Computed values

GeMo2N4 [Pc] by r2SCAN -> net moment 0.00 μB per atom